Computed values

Q: What does DFT (r2SCAN) give for K4Au2Te (Cmmm)?
A: The mean atomic volume is 37.8 Å3/atom.

Task: estimate the DFT-PBE result for BaB2O3F2 (P3).
Answer: mean atomic volume 12.2 Å3/atom

Q: What does DFT (r2SCAN) give for cubic Ni3S4Zr (Pm-3n)?
A: The mean atomic volume is 15.3 Å3/atom.

Q: What does DFT-PBEsol give for orthorhombic CaLu2O5Pb (Cmcm)?
A: The mean atomic volume is 14.2 Å3/atom.

Task: estimate the hybrid DFT (HSE06) result for tetragonal EuH8Tc (I4mm).
Answer: mean atomic volume 9.6 Å3/atom

Q: What does r2SCAN+U give for tetragonal ClCoO4Sr3 (P4mm)?
A: The mean atomic volume is 17.4 Å3/atom.

Q: What does r2SCAN+rVV10 give for orthorhombic AgFPbSe (Cmme)?
A: The mean atomic volume is 20.7 Å3/atom.

Task: estimate the r2SCAN+U result for tetragonal F6FeMo (P4/m).
Answer: mean atomic volume 15.1 Å3/atom